According to PBE0-D3(BJ)/SMD//B3LYP-D4, In–O bond cleavage in InCl2(H2O)-OIn(OH)2(H2O) (a cluster model of In2O3) by HF2⁻ in aqueous solution (3 additional explicit water molecules, 1 M etchant, pathway in which the metal first binds the incoming group) (remark: this method missed its lab check; includes the metal's uptake of water; the metal may hold too few waters; forms with a further bridge, which can be much lower, were left out) has a G(INT3) − G(separated reactants) at 25 °C with the bond intact and a new non-water group bound to the metal of -20.4 kJ/mol, a Gibbs free energy of TS4 (In–O cleavage and H transfer) relative to the separated reactants at 25 °C of -18.7 kJ/mol and a G_rel of the product complex (25 °C, reference: infinitely separated reactants) of -22.0 kJ/mol.
According to r2SCAN-D4/SMD//B3LYP-D4, Si nitride Si-N scission by HF (SiF3-NHSiH3 cluster, aqueous phase) (etchant 1 mol dm⁻³, 1 additional explicit solvent water, associative mechanism) (remark: this method missed its lab check) has a free energy of adduct intermediate IM3 with respect to the isolated reactants at 25 °C of -46.0 kJ/mol and a G_rel of the product complex (25 °C, reference: infinitely separated reactants) of -68.1 kJ/mol.
According to ωB97M-V/C-PCM//B3LYP-D4, the H3PO4-aided aqueous reaction of water with the SiO2 model cluster SiF3-OSi(OSiH3)3 that breaks the Si–O bond (associative attack at 1 molar etchant, with 3 more water molecules included explicitly) (remark: this method missed its lab check; a structure keeps a stray imaginary mode) has a free energy of adduct intermediate IM3 with respect to the isolated reactants at 25 °C of 33.9 kJ/mol.